{"formula": "BeAl2SiN4", "sg": "I-42m", "xc": "HSE06", "formation energy from the elements [eV atom⁻¹]": -1.36}
{"formula": "tetragonal Zn5TeSe4", "sg": "I-4m2", "xc": "HSE06", "volume per atom [Å^3/atom]": 24.3}